Simulation summary

isolated W adatom on 2 ML of pseudomorphic Ru on Rh(111) / DFT (PBEsol) (remark: the added element's arrangement is assumed) / distance to the nearest Ru atom (at the easiest hop's saddle) 2.27 Å / height above the clean surface's outermost atom (at the easiest hop's saddle) 1.72 Å / Bader charge (at the easiest hop's saddle) 0.44 e / magnitude of its Hirshfeld spin moment (at the easiest hop's saddle) 0.00 μB